First-principles data

r2SCAN run on GeSnO4 in #14 finished: lowest zone-center optical phonon frequency (negative if imaginary) = 138.2 1/cm, average lattice thermal conductivity at 300 K = 20.53 W/mK, average lattice thermal conductivity of the isotopically pure crystal at 300 K = 21.24 W/mK